DFT results

indium rhodium sulfide (InRh3S6) (I41/amd), temperature: 900, bands: hse06, carriers: holes, doping: 19
functional: strained cells' levels (r2SCAN, without spin-orbit coupling)
DP constant for holes: 1.2 eV

Y3AlPo6 (Cmc21), temperature: 900, bands: hse06, carriers: holes, doping: 19
functional: strained cells' levels (r2SCAN, without spin-orbit coupling)
DP constant for holes: 2.7 eV

silver indium telluride (AgIn5Te8) (P-42m)
functional: strained cells' levels (r2SCAN, without spin-orbit coupling)
DP constant for holes: 2.0 eV

Be3As2 (beryllium arsenide) (Ia-3), temperature: 900, bands: hse06, carriers: holes, doping: 19
functional: strained cells' levels (r2SCAN, without spin-orbit coupling)
DP constant for holes: 2.4 eV

zinc tungsten nitride (ZnWN2) (P63/mmc)
functional: strained cells' levels (r2SCAN, without spin-orbit coupling)
DP constant for holes: 3.4 eV

SnSb2Te4 (P63mc), temperature: 600, bands: hse06, carriers: holes, doping: 19
functional: strained cells' levels (r2SCAN, without spin-orbit coupling)
DP constant for holes: 6.4 eV

ScGeSbTe4 (Pnma), temperature: 900, bands: hse06, carriers: holes, doping: 19
functional: strained cells' levels (r2SCAN, without spin-orbit coupling)
DP constant for holes: 3.8 eV

cubic antiperovskite Sr3SbN, temperature: 600, bands: hse06, carriers: holes, doping: 19
functional: strained cells' levels (r2SCAN, without spin-orbit coupling)
DP constant for holes: 2.8 eV

ordered SiTe0.5S0.5 (P1), temperature: 900, bands: hse06, carriers: holes, doping: 19
functional: strained cells' levels (r2SCAN, without spin-orbit coupling)
DP constant for holes: 2.5 eV

Cu3TaTe4 (copper tantalum telluride) (P-43m), temperature: 600, bands: hse06, carriers: holes, doping: 19
functional: strained cells' levels (r2SCAN, without spin-orbit coupling)
DP constant for holes: 0.9 eV

Se8S (C2)
functional: strained cells' levels (r2SCAN, without spin-orbit coupling)
DP constant for holes: 1.5 eV

AgInTe2 (silver indium telluride) (Pna21), temperature: 900, bands: hse06, carriers: holes, doping: 19
functional: strained cells' levels (r2SCAN, without spin-orbit coupling)
DP constant for holes: 2.8 eV